DFT results

rhombohedral ordered Ge$_{0.75}$Si$_{0.25}$ (No. 160), point defect Ga$_{\mathrm{Ge}}$ (next to 1 Ge and 3 Si), 1 out of 21 / GFN1-xTB (tight binding) / calculated HOMO-LUMO gap 0.000 eV
rhombohedral ordered RuGe$_{0.75}$Si$_{0.25}$ (No. 146), point defect Bi$_{\mathrm{Si}}$, 1 out of 4 / r2SCAN / calculated HOMO-LUMO gap 0.000 eV
tetragonal Au$_{3}$Hf$_{2}$In$_{3}$ (No. 115) / r2SCAN / DOS within ~0.4 eV of E$_{F}$ 0.533 states/eV per atom
GaSb, (10-10) surface slab, around 8 angstroms thick, outermost antimony swapped out for phosphorus / PBE0@PBE / calculated energy gap 1.90 eV
monoclinic ordered Ge$_{0.5}$Si$_{0.5}$O$_{2}$ (No. 4), (001) facet, 7.0 Å thick layer / HSE06@PBE / ionisation energy 9.50 eV
rhombohedral ordered Si$_{0.5}$Ge$_{0.5}$ (No. 160), point defect Mn$_{\mathrm{Si}}$ (next to 1 Ge and 3 Si), 25% Mn doping, in-plane biaxial strain of +2.4%, (0001) orientation (pseudocubic {111}) / r2SCAN / calculated HOMO-LUMO gap 0.000 eV
Hf3Zr2 (C2/m), (001) surface, 14.5 Å film / PBE / surface energy 1.84 J/m^2
Hf3SSe5 (Cm) / r2SCAN+D3(BJ) (remark: doubtful) / m$_{e}$* 0.52 mₑ
cubic ordered Al$_{2}$Mg$_{0.5}$Zn$_{0.5}$O$_{4}$ (No. 216) / LDA / formation energy -3.21 eV/atom
monoclinic GeN$_{4}$Sn$_{2}$ (No. 11) / r2SCAN / volume 15.2 Å³ per atom
stishovite (O$_{2}$Si) (No. 136), (100) facet, 19.0 Å thick layer / PBE / surface energy 0.98 J/m^2; vs experiment: O2Si (phase not stated): mean surface energy = 0.307 J/m² (silica)
tetragonal ordered PbZr$_{0.5}$Ti$_{0.5}$O$_{3}$ (No. 99), point defect N$_{\mathrm{O}}$ (next to 1 Ti), with 4.17% nitrogen / r2SCAN / total magnetization of the cell 1 μ_B / highest spin magnetic moment among all atomic sites 0.473 μ_B
AgCrS2 (R3m) / PBE / net magnetic moment μ 0.75 Bohr magnetons per atom
monoclinic ordered In$_{0.25}$Ga$_{0.25}$Al$_{0.5}$Sb (No. 8), (010) facet, 6.6 Å thick layer / PET-OMat-S (machine-learned potential) / surface energy 0.47 J/m^2
cubic PdTe$_{2}$ (No. 205), (001) facet, 6.6 Å thick layer / PBEsol / ionisation energy 4.90 eV
tetragonal Ga$_{3}$LaPd (No. 119), (100) facet, 8.5 Å thick layer / PBE / DOS within ~0.2 eV of E$_{F}$ 0.387 states/eV per atom